Simulation summary

| crystal | space group | system | functional | remark | result |
|---|---|---|---|---|---|
| triclinic Mg2PbSiPAs3 | P1 | - | hybrid DFT (HSE06) | - | calculated band gap 1.3 eV |
| trigonal BaPBiO6 | P312 | on the lattice of BaVBiO6 | DFT-PBEsol | - | lowest optical phonon at the zone centre (negative if imaginary) 82.21 cm⁻¹ |
| hexagonal Zr3Rh2AuAl3 | P-62m | - | DFT (LDA) | - | formation energy -0.8 eV/atom |
| rhombohedral WTe2 | R3m | - | B3PW91 | - | calculated smallest direct gap 1.910 eV |
| tetragonal ScPd4AlGa2 | P4/mmm | - | MACE-MPA-0 (machine-learned potential) | doubtful: it relaxed to a cell whose proportions differ from the given one's by over 8% | volume 15 Å³/atom |
| monoclinic Cu2MgSiO4 | C2/m | - | vdW-DF | - | mean electron effective mass 0.50 m_e |
| monoclinic LiVS3 | Cm | - | r²SCAN+D3(BJ)-ATM | without LO-TO splitting | highest zone-center phonon frequency 557 cm-1 |
| InAl3PSb3 | R3m | - | DFT-PBEsol | - | calculated band gap 0.3 eV |
| tetragonal OsO4 | I-42m | - | DD-r²SCANH | - | calculated smallest direct gap 6.809 eV |
| orthorhombic NaAlPoTe | Ima2 | - | DFT-PBEsol | doubtful | mean electronic relative permittivity 9.213; long-wavelength refractive index (mean over directions) 3.035 |
| PdAg | Pm-3m | - | sX-LDA | - | mean Fermi velocity 13.75 10⁵ m/s |
| PtAl4Ge | P4/mmm | - | r²SCAN+rVV10 | - | volume 18 Å³/atom |
| Y4RuNi3 | P4/mmm | - | DFT (r2SCAN) | - | volume 19 Å³/atom |
| monoclinic Ga4SnO8 | C2/m | - | DFT-PBEsol | - | volume 12 Å³/atom |
| monoclinic LuYTl2Te3S | Pm | - | DFT-PBEsol | - | transverse speed of sound in a polycrystal 1.714 km/s; elastic Debye temperature 180.8 K |
| GaAl3N2Bi2 | Cmm2 | - | r²SCAN+D3(BJ)+SOC | - | formation energy -0.3 eV/atom |
| monoclinic AlGa2AsO7 | Cm | - | DFT-PBEsol | - | hole mass (harmonic mean over directions) 4.217 m_e; shear modulus (Hill average) 55.87 GPa; Young's modulus (Hill average) 149.5 GPa; Poisson's ratio (Hill average) 0.338; longitudinal speed of sound in a polycrystal 6.947 km/s |
| In5As4P | Imm2 | - | DFT-PBEsol | - | volume 28 Å³/atom |
| trigonal CsLaSe2 | P-3m1 | on the lattice of CsYSe2 | RS-DDH | - | calculated band gap 3.0 eV |
| tetragonal Cs2SiCl5I | I4mm | - | N12 | - | lowest optical phonon at the zone centre (negative if imaginary) 29.14 cm⁻¹; mean electronic relative permittivity 2.729; long-wavelength refractive index (mean over directions) 1.652; birefringence (extraordinary less ordinary index) 0.033 |
| tetragonal BaMgO2 | P4/mmm | - | DFT (r2SCAN) | doubtful: the cell and its end members may not have kept one structure | energy of mixing from MgO and BaO in the Fm-3m structure 680.4 meV/atom |
| orthorhombic MoPt2Cu | Pmmm | - | r²SCAN+SOC | - | volume 14 Å³/atom |
| orthorhombic V2GeSi3 | Amm2 | - | PET-MAD-S 1.6 (machine-learned potential) | - | shear modulus (Hill average) 135.1 GPa; Young's modulus (Hill average) 319.4 GPa; Poisson's ratio (Hill average) 0.182; longitudinal speed of sound in a polycrystal 7.893 km/s; transverse speed of sound in a polycrystal 4.923 km/s; elastic Debye temperature 689.6 K |
| monoclinic SrPb2O2I2 | C2/m | +2% biaxial strain in the (001) plane | rVV10 | - | calculated band gap 2.2 eV |